Task: estimate the DFT-HSE06 result for a vacancy of Si in 3C-SiC [F-43m] (3C polytype, charge +1, spin 1/2, about C2v symmetry, nucleus: C with 4 Si at 1.89 to 1.90 Å, 2.94 Å from the atom with the most spin, mean of 4 alike) (remark: a lower, rearranged state exists; the state is in doubt; may be spin-contaminated).
Answer: A(¹³C) principal value (smallest in magnitude) 11.2 MHz, ¹³C hyperfine principal value A2 (intermediate in magnitude) 11.7 MHz, largest-magnitude principal value of the ¹³C hyperfine tensor 23.1 MHz and core-polarization correction to the ¹³C Fermi-contact hyperfine coupling -3.94 MHz